DFT results

HSE06 run on MgAuBiTe3 [P21/m], Cd substituting for Mg, 1 in 4 finished: DOS near EF (about ±0.4 eV) = 0.198 states/eV per atom
optB86b-vdW run on ZrV4Mo [F-43m, cubic], Cr(V), 1 in 16 finished: DOS near EF (about ±0.4 eV) = 1.248 states/eV per atom
r2SCAN run on Zr4PtGa3 [Pmm2], neutral Ga-on-Pt antisite, 32-atom cell finished: DOS near EF (about ±0.4 eV) = 0.655 states/eV per atom
LDA run on Ta2Co [I4/mcm], Sn substituting for Co, 1 in 8 finished: DOS near EF (about ±0.4 eV) = 0.971 states/eV per atom
LDA run on Hf2RuGe2 [P4/mbm, tetragonal] finished: DOS near EF (about ±0.4 eV) = 0.404 states/eV per atom
HSE06 run on SrAg5Al7 [Cm, monoclinic], neutral V(Al) (next to 4 Ag, 9 Al and 1 Sr), 26-atom cell finished: DOS near EF (about ±0.4 eV) = 0.260 states/eV per atom
BEEF-vdW run on Hf2TaSSe5, neutral V(Se) (site 1 of 5) in a sheet, 27-atom cell (remark: doubtful) finished: DOS near EF (about ±0.4 eV) = 0.388 states/eV per atom
rMS-RPBEl run on ScFe4P2 [P4_2/mnm, tetragonal] finished: DOS near EF (about ±0.4 eV) = 0.731 states/eV per atom, spin polarization near EF = -25.43 %, largest atomic spin magnetic moment = 2.253 μB
WC run on Y6Zn5Sn [C2/m, monoclinic], Ni(Zn) (site 2 of 3), 1 in 10 finished: DOS near EF (about ±0.4 eV) = 0.762 states/eV per atom
r2SCAN run on LaRuSi2 [P21/m] finished: DOS near EF (about ±0.4 eV) = 0.394 states/eV per atom
PBEsol run on Ba2PtPd3Ga4 [C222, orthorhombic], Si(Ga) (site 2 of 3), 1 in 12 finished: DOS near EF (about ±0.4 eV) = 0.529 states/eV per atom
PBEsol run on Fe3Co3Ni4 [P3m1, trigonal], Ru(Fe) (site 3 of 3), 11.1% Ru finished: DOS near EF (about ±0.4 eV) = 1.190 states/eV per atom, spin polarization near EF = -34.37 %, total spin magnetic moment of the cell = 40.89 μB, largest atomic spin magnetic moment = 2.337 μB